DFT results

Crystal; Space group; System; Method; Remark; Direction-averaged hole mass mh (harmonic mean) [m_0]
monoclinic SiH2Br2; C2/c, #15; under an applied pressure of 2 GPa; rVV10; doubtful; 1.406
tetragonal Ca2Sr2Sb2Se; I4/mmm, #139; fixed Ba2Ca2Sb2Se cell; r2SCAN; -; 0.304